DFT results

wurtzite-structure AlN containing 25 at.% strontium and 25 at.% germanium relative to total cations, stress-free, one quasi-random Al24Sr12Ge12N48 cell by PBEsol (remark: the same calculation in r2SCAN+rVV10 missed its lab check) => thickness-extensional coupling factor squared, k_t² 2.5 %